Computed values

- CaAuGe (space group #62): DFT (r2SCAN) elastic shear modulus 42 GPa, Young's modulus E 106 GPa
- Hf<sub>14</sub>ZrTcO<sub>32</sub> (space group #1): DFT (r2SCAN) elastic shear modulus 101 GPa, Young's modulus E 263 GPa
- Pt<sub>2</sub>Ge<sub>3</sub> (space group #62): DFT (r2SCAN) elastic shear modulus 64 GPa, Young's modulus E 165 GPa
- Ca<sub>3</sub>Mg<sub>4</sub>Sn<sub>4</sub> (space group #71): r2SCAN+rVV10 elastic shear modulus 32 GPa, Young's modulus E 78 GPa
- Ho3Ga5O12 (space group Ia-3d): DFT (r2SCAN) elastic shear modulus 92 GPa, Young's modulus E 237 GPa
- BaInBi (space group #156): r2SCAN+rVV10 elastic shear modulus 16 GPa, Young's modulus E 41 GPa
- B1 quicklime: DFT (r2SCAN) elastic shear modulus 82 GPa, Young's modulus E 200 GPa; vs observed: shear modulus = 76.1 GPa (lime, polycrystal, 298 K, 98% dense, ultrasonic interferometry), Young's modulus = 181 GPa (polycrystal, 273 K)
- HgInGaO<sub>4</sub> (space group #74): DFT (r2SCAN) elastic shear modulus 48 GPa, Young's modulus E 131 GPa
- Sr<sub>3</sub>La(CN<sub>2</sub>)<sub>2</sub>F<sub>5</sub> (space group #1): r2SCAN+rVV10 elastic shear modulus 22 GPa, Young's modulus E 59 GPa
- EuZnGe (space group #194): r2SCAN+rVV10 elastic shear modulus 46 GPa, Young's modulus E 109 GPa
- BaSm4Si3O12Se (space group P63): DFT (r2SCAN) elastic shear modulus 51 GPa, Young's modulus E 132 GPa
- ordered Mg<sub>0.25</sub>Hg<sub>0.5</sub>Zn<sub>0.25</sub>Te (space group #121): r2SCAN+rVV10 elastic shear modulus 15 GPa, Young's modulus E 41 GPa
- YCo<sub>3</sub>B<sub>2</sub> (space group #191): DFT (r2SCAN) elastic shear modulus 139 GPa, Young's modulus E 341 GPa
- TlTb5Te4 (space group I4/m): DFT (r2SCAN) elastic shear modulus 35 GPa, Young's modulus E 88 GPa
- famatinite-type In<sub>0.75</sub>Ga<sub>0.25</sub>As: r2SCAN+rVV10 elastic shear modulus 32 GPa, Young's modulus E 83 GPa
- ordered Mg<sub>0.2</sub>Hg<sub>0.8</sub>S (space group #119): r2SCAN+rVV10 elastic shear modulus 14 GPa, Young's modulus E 40 GPa
- ScMn6Si6 (space group P6/mmm): DFT (r2SCAN) elastic shear modulus 127 GPa, Young's modulus E 303 GPa
- rock-salt HfN (space group Fm-3m): r2SCAN+rVV10 elastic shear modulus 168 GPa, Young's modulus E 422 GPa; vs observed: shear modulus = 202 GPa (cubic), Young's modulus = 420 GPa (ceramic, 298 K, 5% porosity)
- (H<sub>3</sub>O)UVO<sub>6</sub> (space group #14): r2SCAN+rVV10 elastic shear modulus 24 GPa, Young's modulus E 60 GPa
- Sr<sub>7</sub>Bi<sub>3</sub>O<sub>2</sub> (space group #139): DFT (r2SCAN) elastic shear modulus 20 GPa, Young's modulus E 51 GPa
- Ca2Ni3Rh (space group R-3m): r2SCAN+rVV10 elastic shear modulus 52 GPa, Young's modulus E 136 GPa
- YZr<sub>2</sub>In (space group #63): DFT (r2SCAN) elastic shear modulus 30 GPa, Young's modulus E 78 GPa
- Y<sub>4</sub>InN<sub>3</sub> (space group #194): DFT (r2SCAN) elastic shear modulus 79 GPa, Young's modulus E 194 GPa
- HfTi5N6 (space group C2/m): r2SCAN+rVV10 elastic shear modulus 191 GPa, Young's modulus E 471 GPa